| Crystal | Symmetry | Functional | Result |
|---|---|---|---|
| CsMn3O6 | C2/m | r2SCAN+U | mean atoms-in-molecules (AIM) basin volume for Cs 37.4 Å³; mean atoms-in-molecules (AIM) basin volume for Mn 7.1 Å³; mean atoms-in-molecules (AIM) basin volume for O 14.0 Å³ |
| Ca2Ir5Ga4 | Fmmm | r²SCAN | main component Vzz of the EFG tensor at Ca -1.43 ×10²¹ V/m²; ηQ(Ca) 0.50; absolute value of eQV_zz/h at the calcium nucleus 1.42 MHz; highest nuclear quadrupole resonance frequency of calcium 0.295 MHz; main component Vzz of the EFG tensor at Ga -11.7 ×10²¹ V/m²; ηQ(Ga) 0.68 |
| Au5In2Ga | P1 | r²SCAN | orbital-resolved DOS at EF for Au 5d (eV⁻¹ per Au atom) 0.086; orbital-resolved DOS at EF for In 5s (eV⁻¹ per In atom) 0.15; orbital-resolved DOS at EF for In 5p (eV⁻¹ per In atom) 0.36; orbital-resolved DOS at EF for Ga 4s (eV⁻¹ per Ga atom) 0.13; orbital-resolved DOS at EF for Ga 4p (eV⁻¹ per Ga atom) 0.35 |
| TlAuVCl6 | P1 | r2SCAN+U+rVV10 | magnetic moment per atom 0.1 μB per atom |
| K3SrMn2Cl9 | P-3m1 | r2SCAN+U+rVV10 shifted to the HSE06 gap | ordinary-ray index of refraction at a wavelength of 589 nm 1.69; real part of the refractive index for E ∥ c at 589 nm 1.70 |
| Pd2CuAu6 | C2/m | r²SCAN | main component Vzz of the EFG tensor at Pd 0.98 ×10²¹ V/m²; ηQ(Pd) 0.18; absolute value of eQV_zz/h at the palladium nucleus 15.7 MHz; highest nuclear quadrupole resonance frequency of palladium 4.68 MHz; main component Vzz of the EFG tensor at Cu -0.50 ×10²¹ V/m²; ηQ(Cu) 0.19 |
| Fe2B3 | P63/mmc | r²SCAN | Drude plasma energy ħΩ_p 3.24 eV; root-mean-square Fermi velocity 3.45 ×10⁵ m/s; electrical resistivity times electron MFP 17.3 ×10⁻¹⁶ Ω m²; lowest free-carrier plasma energy 2.82 eV; ħω_p (max) 3.43 eV; ρλ along the most favorable axis 15.0 ×10⁻¹⁶ Ω m² |
| Sr2YNi2GaO7 | Ima2 | r²SCAN | ⟨μ_spin(Ni)⟩ including induced moments 1.86 μ_B |